Simulation summary

| compound | space group | case | theory | result |
|---|---|---|---|---|
| MgGeSi2N4 | I-4 | at 8 GPa | TPSS | density of states N(E) averaged over approximately E_F ± 0.2 eV 0.049 states/eV per atom |
| TiNbN2 | P4/mmm | - | r²SCAN | density of states N(E) averaged over approximately E_F ± 0.2 eV 0.469 states/eV per atom; E − E(Pmm2) -94.63 meV atom⁻¹ |